Crystal  System  Method  Remark  Core-level O 1s binding-energy shift (relative to its element's mean in the defect-free film) [eV]
amorphous InGaZnO4  O atom (neighbours Ga at 2.05 Å (which has 6 O), Zn at 2.05 Å (5 O), Ga at 2.09 Å (4 O), In at 2.15 Å (5 O); 2.85 Å from the defect) at an O vacancy (charge 0; the missing O was bonded to 2 Ga and 1 Zn; nearest metals Ga at 1.6 Å, Zn at 1.6 Å, Ga at 1.7 Å, Zn at 3.1 Å and In at 3.3 Å)  LAK ΔSCF on r2SCAN geometries  not checked against measurements; a learned potential made the glass  -0.24